Calculated properties

| Crystal | Symmetry | Case | Theory | Remark | Result |
|---|---|---|---|---|---|
| Ti2Ir2NiCuAl2 | P-4m2 | neutral point defect Ni(Al), 32-atom cell | PBEsol | - | density of states within about 0.4 eV of the Fermi level 0.742 states/eV per atom |
| SrCu2Se2(10-11) slab | P-3m1 | 9.5 Å film | PBEsol | - | electron affinity 2.88 eV |
| V4AgS8(001) slab | I-4m2 | 4.8 Å film | r2SCAN+D3(BJ) | - | net moment 0.38 μB per atom |
| SrMg2Ag4 | - | (100)-oriented film, about 11 Å thick (on the ordered crystal's own axes), with Au for the outermost Ag | vdW-DF2 | - | work function 4.58 eV |
| Mg9LaRh3 | P-1 | neutral point defect Va(Rh) (next to 10 Mg), 26-atom cell | HSE06 | - | density of states within about 0.4 eV of the Fermi level 0.472 states/eV per atom |
| La6RhCo2 | P-31m | (11-20) surface, 10.4 Å film | AM05 | - | work function 1.78 eV |
| Rh3Co4(11-20) slab | R-3m | 6.5 Å film | PBEsol | - | calculated band gap 0.00 eV |
| NiAgCu4Al2 | R3m | (11-20) surface, 8.3 Å film | PBEsol | doubtful | density of states within about 0.2 eV of the Fermi level 0.403 states/eV per atom |
| La3YSb3Bi | Immm | - | MACE-MPA-0 (machine-learned potential) | - | transverse speed of sound in a polycrystal 2.138 km/s; elastic Debye temperature 217.1 K |
| La4InTe3(100) slab | I4/mmm | 9.6 Å film | PBEsol | - | surface energy 0.56 J/m² |
| ordered Cu2ZnSn0.5Ge0.5Se4 | C2 | - | PBEsol | - | volume 22.1 Å³ per atom |
| ordered AgGaTe0.25S0.25Se1.5 | P1 | - | LDA | - | density of states within about 0.4 eV of the Fermi level 0.187 states/eV per atom |
| SrPd3Ga | P4/nmm | - | MACE-MPA-0 (machine-learned potential) | - | energy of formation -0.62 eV per atom |
| Zr2SnPtSe8 | P3m1 | neutral point defect Va(Se) (site 8 of 8), 36-atom cell, from the pure elements | PET-OMat-S (machine-learned potential) | doubtful: it includes the strain energy of another functional's geometry | defect formation energy 1.57 eV |
| PdTe2 | P-3m1 | P substituting for Te, 1 in 18 | SevenNet-0 (machine-learned potential) | - | substitution energy 0.45 eV |
| ordered In0.5Ga0.5S0.5Se0.5 | P2/m | - | r²SCAN | doubtful: it relaxed to a cell whose proportions differ from the given one's by over 8% | calculated smallest direct gap 1.879 eV |